Simulation summary

According to PBEsol ΔSCF on r2SCAN+rVV10 geometries, a surface N atom (bonded to 2 H and Si, and to Si of the adsorbate; 0.9 Å below the adsorbate-free surface's top heavy atom) beside intact adsorbed SiH2Cl2 on amorphous Si3N4 (NH2: 4.3 nm⁻², NH: 4.3 nm⁻²) (coverage 0.86 per nm²) (remark: its lab check passed, but had no case like this; one small patch, and a learned potential made the glass; the surface is metastable, as it has a lower form) has an EB(N 1s) (adsorbate-free surface E_vac = 0, calibrated to one experimental line) of 403.25 eV and a N 1s core-level shift with respect to the substrate line of 2.08 eV.

At the HSE06 ΔSCF on r2SCAN+rVV10 geometries level, an N atom (in a molecule with no bond to the surface; bonded to 2 C; accepting an H bond from O) of intact adsorbed 1,2,4-triazole on a-SiO2 functionalized with OH at 4.1 groups/nm² (coverage 0.69 per nm²) (remark: its lab check passed, but had no case like this; one small patch, and a learned potential made the glass; the surface is metastable, as it has a lower form) shows an EB(N 1s) (adsorbate-free surface E_vac = 0, calibrated to one experimental line) of 405.37 eV.

According to PBEsol ΔSCF on r2SCAN+rVV10 geometries, an N atom (in C8H24N4Ta; bonded to 2 C and Ta, and to Mo of the surface; N-C 1.46 to 1.47 Å, N-Ta 2.15 Å, N-surface Mo 2.27 Å) of reacted Ta(NMe2)5 (split into C8H24N4Ta (on Mo) and C2H6N (on Mo)) on clean Mo(110) (coverage 0.89 per nm²) (remark: its lab check passed, but had no case like this; other products may be lower) has a N 1s BE (vs. EF, one-point calibration to experiment) of 399.12 eV.